Computed values

Calculations on the gas-phase reaction Al(N(CH3)2)(C2H5)2 → AlH(N(CH3)2)(C2H5) + C2H4 with optB88-vdW//PBE0-D3(BJ) (remark: the same calculation in ωB97M-V missed its lab check on main-group barriers) yield an activation enthalpy at 298 K (one step) of 137.7 kJ/mol.
Calculations on an In atom (bonded to 6 O at 2.06 to 2.27 Å) in amorphous In-Ga-Zn-O (In:Ga:Zn = 1:1:4) (no defects, quench #3) with r2SCAN with semicore states (remark: such values missed their lab check, which had only other elements; a learned potential made the glass) yield a quadrupole coupling C_Q of ¹¹⁵In of 232 MHz.